{"compound": "orthorhombic Ag3AsS4", "space_group": "#31", "method": "r²SCANh", "net magnetic moment [μB per atom]": 0.00}
{"compound": "monoclinic W6O15N", "space_group": "#6", "method": "r²SCAN", "net magnetic moment [μB per atom]": 0.03}
{"compound": "monoclinic Na2TiOS2", "space_group": "#14", "method": "r²SCAN+rVV10", "net magnetic moment [μB per atom]": 0.00}
{"compound": "orthorhombic Cs2TlCuSnTe4", "space_group": "#19", "method": "r²SCAN", "net magnetic moment [μB per atom]": 0.00}